DFT results

TM predicts that a neutral Se interstitial in Pb5S3SeTe (Imm2) (30-atom cell, from the pure elements) (remark: doubtful: it includes the strain energy of another functional's geometry) has a formation energy of 0.87 eV.
DFT (PBEsol) predicts that a neutral Se vacancy (site 2 of 4) in KLaSiSe4 (P21) (28-atom cell, from the pure elements) has a formation energy of 2.28 eV.
DFT (PBEsol) predicts that a neutral nickel monovacancy in Heusler ScNi2Ga (32-atom cell, from the pure elements) has a formation energy of 0.55 eV.
MACE-MPA-0 (machine-learned potential) gives a neutral oxygen interstitial defect in Sr4Zn (I4/mmm, no. 139) (25-atom cell, Zn-rich) a formation energy of -5.43 eV.